r²SCAN+rVV10 run on half-Heusler MgLiSb (F-43m), (211) facet finished: specific surface energy = 0.81 J/m^2
r²SCAN+rVV10 run on Mg2Ba2Sb2Te (R-3m), (01-18) facet finished: specific surface energy = 0.59 J/m^2
r²SCAN+rVV10 run on V2HgO6 (P-1), (11-1) facet (remark: perhaps lowered by a distortion) finished: specific surface energy = 0.80 J/m^2
r²SCAN+rVV10 run on CaMgW2N4 (P-3m1), (0001) surface (remark: may be polar) finished: specific surface energy = 3.88 J/m^2
r²SCAN+rVV10 run on ZnCs4Se3 (P2_13), (210) facet (remark: perhaps lowered by a distortion) finished: specific surface energy = 0.36 J/m^2
r2SCAN run on covellite CuS (P63/mmc), (21-30) surface finished: specific surface energy = 0.52 J/m^2
r2SCAN run on PtCa3O6 (R-3), (10-11) facet finished: specific surface energy = 1.14 J/m^2
r2SCAN run on RhAlO3 (R-3), (10-17) facet finished: specific surface energy = 2.00 J/m^2